First-principles data

1. α-cristobalite SiO2(101) with 4.9 single silanols per nm², reaction O-La(C5H5)2* + O3 → O-La(C5H5)(C5H5O3)* (oxidant's insertion; following O-H* + LaCp3 → O-La(C5H5)2* + CpH; the grafted La is bonded to two O and two OH of the surface), 1.63 nm² cell: RPBE//r2SCAN+rVV10 (remark: not checked against measurements; its electronic state is in doubt) adsorption energy before reaction (negative if bound) 0.05 eV
2. CoSi (cobalt monosilicide) (P213), unsupported (110) film with a thickness of 0.62 nm, made, 12-layer slab, both surfaces Si-terminated, cut 0.58 Å above the underlying Co/Si layer, 3.7 O atoms/nm² ordered on the upper surface only, T = 300 K, transport along [1-10]: RPBE on rescaled r2SCAN geometries (remark: not checked against measurements; functionals differ widely on its moments) ballistic conductance per width 2.68 G₀/nm, ballistic conductance per cross-sectional area 0.329 ×10¹⁵ S/m², ratio to the bulk's ballistic conductance per area 4.37, ratio to the bulk's conductivity (at the same constant relaxation time) 5.25, share of the ballistic conductance in the majority spin channel 69 %, ratio to the clean film's ballistic conductance (along the same crystal direction) 0.966
3. amorphous HfO2 bearing 6.7 fluorine atoms per square nanometer, surface Hf atom (bonded to 5 F and O, and to Cl of the adsorbate; 1.8 Å below the adsorbate-free surface's top heavy atom) beside intact adsorbed ZrCl4, θ = 0.84 nm⁻²: PBEsol ΔSCF on r2SCAN+rVV10 geometries (remark: its lab check passed, but had no case like this; one small patch, and a learned potential made the glass; the surface is metastable, as it has a lower form; a bond of the surface opens; less sure for a transition metal in a compound) core-level Hf 4f7/2 binding-energy shift (relative to the substrate's own line) 1.10 eV
4. CH2CH2OH adsorbed on Ru(0001) precovered with 2.0 CH2CHCHCH2 per nm², 1.02 nm² cell: RPBE//rev-vdW-DF2 (remark: the same calculation in rev-vdW-DF2 missed its lab check on clean surfaces) formation energy (against CH4(g), H2O(g) and H2(g)) 2.89 eV, change in adsorption energy from the clean surface (positive if weaker) 0.39 eV
5. theta-aluminum oxide, substitutional nitrogen impurity at the oxygen site neighboring an aluminum vacancy (N_O–V_Al), charge 0, spin 1, on the Al site with 4 O at a mean 1.77 Å and the O site with 3 Al at a mean 1.83 Å, about Cs symmetry, nucleus: O with 4 Al at 1.84 to 1.99 Å, 2.55 Å from the atom with the most spin, mean of 2 alike: r2SCAN on HSE06 geometries (remark: in a test radical the isotropic part was over 25% off the all-electron value) isotropic ¹⁷O hyperfine coupling a -5.03 MHz, axial ¹⁷O hyperfine coupling b (A∥ = a + 2b) -2.03 MHz
6. SiH3 adsorbed on Mo(321) already carrying 5.4 Si adatoms per square nanometre, 1.11 nm² surface supercell: RPBE//rev-vdW-DF2 (remark: the same calculation in rev-vdW-DF2 missed its lab check on clean surfaces; an adsorbed state may be short-lived) formation energy (against SiH4(g) and H2(g)) -1.29 eV, change in adsorption energy from the clean surface (positive if weaker) 0.60 eV
7. HCl-exposed β-Si3N4(10-10) with 4.5 NH2/nm² and 4.5 NH/nm², after 3.0 HCl/nm² had adsorbed, reaction HCl(g) → HCl(surface, split or whole), surface unit cell of 1.32 nm²: HSE06//r2SCAN+rVV10 (remark: not checked against measurements) mean reaction energy (from zero up to this coverage) -1.06 eV, mean reaction energy (from 1.5 per nm² up to this coverage) -0.93 eV
8. Si(100)-(2×1), with one H on each dimer atom, after adding 2.5 HCl per nm², one impact of a neutral 25 eV Ar atom, incidence along the surface normal, lateral distance 0.89 Å to the H atom 0.8 Å below the top and 0.40 Å to the Si atom 2.1 Å below the top, slab temperature 0 K, at peak projectile force: r2SCAN molecular dynamics (remark: one trajectory, not a mean) force on the projectile 27.2 eV/Å, distance from the projectile to the nearest Si atom 1.60 Å, depth of the projectile (below the host's highest atom, negative above it) 0.91 Å, kinetic energy of the projectile 9.04 eV
9. single Mn adatom at a square-microfacet (A-type) step on the Cu(111) surface: transition-state theory on RPBE with r2SCAN+rVV10's prefactor (remark: the same calculation in r2SCAN+rVV10 missed its lab check on barriers) rate per path of hopping along the step's foot (25 °C) 2.8e+08 s⁻¹, rate per path of hopping along the step's foot (100 °C) 1.8e+09 s⁻¹, rate per path of hopping along the step's foot (250 °C) 1.6e+10 s⁻¹, rate per path of hopping along the step's foot (400 °C) 5.1e+10 s⁻¹
10. Ta(110) (clean surface), ordered monolayer of the alcohol C8H18O (R-OH → RO* + ½ H2, R = octyl): BEEF-vdW on rev-vdW-DF2 geometries (remark: this kind of calculation missed its lab check) packing density with the lowest energy per molecule (out of 3.72, 4.35 and 5.21) 4.35 molecules/nm²
11. hydroxylated β-Ga2O3(010), with 5.8 terminal OH and 5.8 bridging OH per nm², O atom (in C2H6GaO; bonded to C and Ga, and to Ga of the surface; accepting an H bond from O) of the adsorbed product of the step O-GaMe2* + N2O → O-GaMe(OMe)* + N2 (earlier: GaMe3 binds at O-H and loses Me as CH4), coverage 0.73 per nm²: r2SCAN ΔSCF on r2SCAN+rVV10 geometries (remark: its lab check passed, but had no case like this; the product may have lower forms) core-level O 1s binding energy (from the vacuum level of the adsorbate-free surface, calibrated to one measured line) 537.10 eV, core-level O 1s binding-energy shift (relative to the substrate's own line) 1.36 eV, initial-state part of the O 1s shift (relative to the substrate's own line) 0.81 eV, final-state (screening) part of the O 1s shift (relative to the substrate's own line) 0.55 eV
12. AlN (aluminum nitride), substitutional manganese impurity at the aluminum site (Mn_Al), total magnetization (μB): 2 for q = +2, 3 for q = +1: DD-r2SCAN transition level above valence band (+2/+1) 0.97 eV, transition level below conduction band (+2/+1) 5.68 eV
13. amorphous InGaO_x (In/Ga = 1/5), O atom (bonded to 3 Ga; 1.87 Å from the defect) at an O vacancy with one H 3.2 Å away (charge -1; as H on metal; the missing O was bonded to 3 Ga; the metals nearest to the vacant site are Ga at 1.6 Å, In at 1.8 Å, Ga at 2.1 Å, Ga at 3.1 Å and Ga at 3.4 Å): HSE06 on r2SCAN geometries (remark: such values missed their lab check; a learned potential made the glass; metals trap two of the electrons, and in HSE06 such forms are almost never as stable as charge +1) quadrupole coupling C_Q of ¹⁷O 5.92 MHz
14. amorphous SnO2, one H2O molecule: r2SCAN on r2SCAN+rVV10 geometries (remark: not checked against measurements; a learned potential made the glass; for the intact gas, which may also react with the glass; may be too low, as a cell with no path isn't counted; in some cells the barrier is only a lower bound for its path) barrier to permeation (highest point of the easiest path through the glass, relative to the free gas, median from one cell) 2.80 eV, barrier to diffusion (highest point of the easiest path through the glass, relative to the lowest site, median from one cell) 3.22 eV
15. bare Rh(111), band of the bend of NH bonded to N and two Rh (the higher in wavenumber of 2 such; one mode per cell) at the reacting site after the step N2H4 → NHNH2* + H* (N2H4 dissociates at a bond to H), 1.0 nm² cell: r2SCAN+rVV10 (remark: not checked against measurements; the product may have lower forms) infrared intensity (per cell, field normal to the surface) 0.0 km/mol
16. amorphous HfF4, reaction Hf(OCH3)2* + F* + CH3OH(g) → Hf(OCH3)3* + HF(g) at a top Hf atom (originally bonded to 6 F), surface unit cell of 1.39 nm²: ωB97M-V//r2SCAN+rVV10 (remark: not checked against measurements; one site of one small amorphous model) reaction energy of the ligand's uptake 0.29 eV